- an extra Sn atom in hydrogenated amorphous silicon carbonitride (SiCN:H) with 21% H, charge +1, Fermi level at mid-gap, mean over cells' lowest sites: PBEsol on r2SCAN geometries (remark: not checked against measurements; the glass is a bond-switching model; the guest binds to a flaw of the glass in some cells; the glass settled further in some cells; charge or spin leaves the guest in some cells) solution energy referenced to bulk Sn 2.69 eV, solution energy relative to an isolated Sn atom -0.88 eV
- interstitial Mo atom in normal-density a-SiO₂ generated by bond switching, net charge +1, Fermi energy at midgap, cell average over ground-state sites: HSE06 on r2SCAN geometries (remark: not checked against measurements; the glass is a bond-switching model) solution energy relative to an isolated Mo atom -1.54 eV
- added Co atom in a-Ta₂O₅, in the 0 charge state, mean over the most stable site of each cell: r2SCAN (remark: not checked against measurements; a learned potential made the glass; charge or spin leaves the guest in some cells; an electronic state is unsure) solution energy referenced to bulk Co 1.81 eV, solution energy relative to an isolated Co atom -2.82 eV
- zirconium(IV) carbide in #225, substitutional bismuth impurity at the zirconium site, chemical-potential range limited by precipitation of the pure elements or by vacancies forming spontaneously, without other compounds as competing phases: RPBE on r2SCAN geometries (remark: not checked against measurements) heat of solution of bulk bismuth at the Zr-rich limit 6.60 eV, heat of solution of bulk bismuth at the C-rich limit 5.72 eV
- titanium(IV) carbide in #225, bound P–vacancy pair, with the vacancy on the C site,, P coordination: 6 Ti, incl. E_f(V_C) vs. elemental C, P source: P2 gas: PBEsol on rescaled r2SCAN geometries (remark: not checked against measurements) solution energy E_sol excluding zero-point energy -0.21 eV, ΔE_sol (with r2SCAN ZPE correction) -0.15 eV
- titanium diboride in #191, substitutional gold impurity at the titanium site, chemical-potential range limited by precipitation of the pure elements or by vacancies forming spontaneously, without other compounds as competing phases: PBEsol on r2SCAN geometries (remark: not checked against measurements; may not be converged with the cell's size) heat of solution of bulk gold at the Ti-rich limit 7.50 eV, heat of solution of bulk gold at the B-rich limit 4.11 eV
- VN in P-6m2, Ni on V's site: r2SCAN (remark: not checked against measurements) heat of solution of nickel (references: bulk Ni and bulk V) 4.14 eV
- tantalum heminitride in #162, bound Ar–vacancy pair, with the vacancy on the N site,, the lowest of the inequivalent N sites, Ar next to 4 Ta and 2 N, host Ta displaced off the lattice sites, including the vacancy's formation, Ar taken from Ar gas, removed N referred to the pure element: r2SCAN (remark: not checked against measurements) solution energy E_sol excluding zero-point energy 13.92 eV, dissolution energy including zero-point vibrational energy 13.98 eV
- gold dialuminide in #225, bound B–vacancy pair, with the vacancy on the Au site,, B adjacent to 8 Al, counting the cost of creating the vacancy, α-rhombohedral boron as B source, pure Au as sink for the removed atom: r2SCAN+rVV10 on rescaled r2SCAN geometries (remark: not checked against measurements) solution energy E_sol excluding zero-point energy 1.95 eV
- added Hf atom in a-Cu₅₀Zr₅₀, starting positions at the largest voids, after relaxation, mean over sites: RPBE on r2SCAN geometries (remark: not checked against measurements; a learned potential made the glass) solution energy referenced to bulk Hf 0.74 eV
- Ni₂Al₃ in #164, substitutional hafnium impurity at the nickel site: optB86b-vdW on r2SCAN geometries (remark: not checked against measurements; may not be converged with the cell's size) heat of solution of hafnium (references: bulk Hf and bulk Ni) 3.87 eV
- zirconium boride in #191, oxygen interstitial, lowest-energy site, O referenced to H₂O with H₂ as by-product: RPBE on rescaled r2SCAN geometries (remark: not checked against measurements) solution energy E_sol excluding zero-point energy 4.15 eV, ΔE_sol (with r2SCAN ZPE correction) 3.98 eV
- interstitial Ni in organosilicate glass (SiCOH), CH3/Si = 1/3, in the 0 charge state, mean over the most stable site of each cell: PBEsol on r2SCAN geometries (remark: not checked against measurements; the glass is a bond-switching model) solution energy referenced to bulk Ni 2.89 eV, solution energy relative to an isolated Ni atom -2.56 eV
- molybdenum mononitride in #62, substitutional gallium impurity at the molybdenum site, chemical-potential range limited by precipitation of the pure elements or by vacancies forming spontaneously, without other compounds as competing phases: PBEsol on r2SCAN geometries (remark: not checked against measurements; the perfect host can distort, which makes this less sure) heat of solution of bulk gallium at the Mo-rich limit 2.04 eV, heat of solution of bulk gallium at the N-rich limit 0.97 eV
- added Sn atom in a-LaAlO₃, net charge +3, Fermi energy at midgap, cell average over ground-state sites: DD-PBE0 on r2SCAN geometries (remark: not checked against measurements; a learned potential made the glass) solution energy relative to an isolated Sn atom -1.80 eV
- NiSi2 in Fm-3m, Bi on Si's site: PBEsol on r2SCAN geometries (remark: not checked against measurements) heat of solution of bismuth (references: bulk Bi and bulk Si) 2.95 eV